Al4SiC4 (space group P63mc), +1.5% uniaxial strain along [11-20] / PET-OMat-S (machine-learned potential) / energy relative to the unstrained cell: 2.291 meV/atom / uniaxial stress, positive in tension: 4.271 GPa
ordered Sn0.1Ge0.3Si0.6 (space group No. 44) / r2SCAN+rVV10 / formation energy: 0.05 eV/atom
Ta-Al compound Ta2Al (space group No. 139) / r2SCAN / lowest optical phonon at the zone centre (negative if imaginary): 145.4 cm⁻¹
Na3TaSSe3 (space group No. 160) / LDA (remark: doubtful) / hole mass (harmonic mean over directions): 3.696 m_e
LaPd2SbAs (space group No. 63) / HSE06 / volume: 21.1 Å³/atom
MgCd2Bi2 (space group P-3m1) / MACE-MPA-0 (machine-learned potential) / shear modulus (Hill average): 12.30 GPa / Young's modulus (Hill average): 33.12 GPa / elastic constant C11: 51.05 GPa / elastic constant C12: 32.42 GPa / elastic constant C13: 24.77 GPa / elastic constant C33: 58.69 GPa
Ca-Sn compound CaSn2 (space group No. 164) / PBEsol (remark: without LO-TO splitting) / highest zone-center phonon: 160 cm-1
Sc-Ru-Ga-Al compound Sc3RuGa2Al3 (space group No. 189) / PET-OMat-S (machine-learned potential) / elastic constant C44: 79.68 GPa / Poisson's ratio (Hill average): 0.252 / longitudinal speed of sound in a polycrystal: 6.000 km/s / transverse speed of sound in a polycrystal: 3.453 km/s / elastic Debye temperature: 436.9 K
manganese silver gold sulfide (MnAg2AuS4) (space group No. 121), biaxial ε∥ = -0.5%, (001) plane / HSE06 / lowest optical phonon at the zone centre (negative if imaginary): -48.10 cm⁻¹
Mg3ZrPd4 (space group P4/mmm) / PET-OMat-S (machine-learned potential) / volume: 16.8 Å³/atom
chalcopyrite BeSiP2 / MN15 / calculated smallest direct gap: 3.148 eV
barium lanthanum zinc silicide (BaLaZn2Si2) (space group No. 164), biaxial ε∥ = -2%, (0001) plane / sX-LDA / density of states within about 0.2 eV of the Fermi level: 0.558 states/eV per atom